Calculated properties

Formula & System & Method & Distance between the Rh and Cl atoms whose bond is broken in the reaction [angstrom] & Mayer bond order of the Rh–Cl bond broken in the reaction & Distance between the B and H atoms whose bond is broken in the reaction [angstrom] & Mayer bond order of the B–H bond broken in the reaction & Rh–H distance (bond formed in the reaction) [angstrom] & Mayer bond order (MBO) of the Rh–H bond created during the reaction \\
\hline
product adduct in the gas-phase ligand-exchange reaction of RhCl3 with BH3 to give RhHCl2 and BH2Cl & singlet & ωB97X-D3(BJ) & 3.56 & 0.05 & 2.07 & 0.13 & 1.50 & 0.81 \\